DFT results

Compound & Symmetry & Theory & ρλ figure of merit along the worst transport axis [×10⁻¹⁶ Ω m²] \\
\hline
Y$_{8}$C$_{5}$ (yttrium carbide) & C2/m & r2SCAN & 247 \\